First-principles data

hexagonal ScTaPt4Ga2 (No. 187), under 3 GPa pressure / HSE06 hybrid DFT / calculated band gap 0.00 eV